Calculated properties

[HSE06-D3(BJ)//r2SCAN+rVV10] amorphous Al₂O₃ with 7.2×10¹⁴ OH/cm², reaction [C2H3O2]* + MoO2(acac)2 → acac* + [C2H3O2]MoO2(acac)* (MoO2(acac)2 = bis(acetylacetonato)dioxomolybdenum) at a full inhibitor layer of acetic acid (bound by AcOH + OH* → C2H3O2* + H2O; 5.4 per nm²), supercell area of 1.11 nm² (remark: not checked against measurements; a higher saddle may lie on the way; crowded by its periodic images; from a constrained structure, not a true saddle; one patch of a glass that a learned potential made; the reference layer relaxed to a lower form; the slab has a lower form): activation barrier from the adsorbed state = 3.34 eV